- clean α-Al2O3(0001), I atom (bonded to Al of the surface) of reacted HfI4 (split into HfI3 (on Al and O) and I (on Al)), areal coverage of 0.73 per square nanometer: r2SCAN+rVV10 (remark: other products may be lower) adsorbate–surface I–Al bond length 2.55 angstrom, height relative to the topmost heavy atom of the surface before adsorption 3.0 angstrom